Task: estimate the HSE06 ΔSCF on r2SCAN+rVV10 geometries result for an O atom (in C5CrO5; bonded to C, and to Hf of the surface; one of 2 alike) of the adsorbed product of the step Cr(CO)6 → Cr(CO)5* + CO on (-111)-oriented monoclinic HfO2 after surface hydroxylation (2.3 × 10¹⁴ terminal and 2.3 × 10¹⁴ bridging OH groups/cm²) (coverage 0.76 × 10¹⁴ cm⁻²) (remark: its lab check passed, but had no case like this; the product may have lower forms; less sure, as electrons probably drifted into a level that the hole pulls down).
Answer: O 1s core ionization energy (relative to the vacuum level of the surface with no adsorbate, calibrated using one experimental peak) 538.55 eV and oxygen 1s core-electron binding energy shift (ΔCEBE) from the same level in the substrate 3.35 eV